DFT results

formula & space group & case & theory & remark & result \\
\hline
BGaIn3Sb5 & R3m, rhombohedral & -1% uniaxial strain along [0001] & GGA-PBEsol & - & volume 30 Å³/atom \\
CaCuMg5Zn & C2/c, monoclinic & - & HSE & doubtful: it includes the strain energy of another functional's geometry & energy of formation -0.1 eV/atom \\
AgAl5BaNi & C2/m, monoclinic & -0.75% uniaxial strain along [010] & GGA-PBEsol & - & volume 19 Å³/atom \\
Br4H2LuSc & P-62m, hexagonal & - & MS0 & doubtful: it includes the strain energy of another functional's geometry & energy relative to the P-6m2 order -0.910 meV/atom \\